Task: estimate the PBEsol ΔSCF on r2SCAN+rVV10 geometries result for a Cl atom (bonded to Al of the surface) of the adsorbed product of the step SiMe3Cl → SiMe3* + Cl* on bare alpha-Al2O3 (0001) (coverage 0.73 per nm²) (remark: not checked against measurements; the product may have lower forms).
Answer: Cl 2p3/2 core-electron binding energy (CEBE) shift referenced to Cl attached to Si in an isolated Si(CH3)3Cl molecule -2.21 eV

Q: What does PBEsol ΔSCF on r2SCAN+rVV10 geometries give for a Cl atom (in CHCl3MoO2; bonded to Mo; Cl-Mo 2.26 Å) of the adsorbed product of the step O-MoCl4* + HCOOH → O-MoCl3(O2CH)* + HCl (earlier: MoCl5 binds at O-H and loses Cl as HCl) on low-cristobalite SiO2 (101) facet terminated by single silanols at 4.9/nm² (coverage 0.61 per nm²) (remark: not checked against measurements; the product may have lower forms)?
A: The Cl 2p3/2 core-level shift with respect to H-bound Cl in gaseous HCl is -2.14 eV.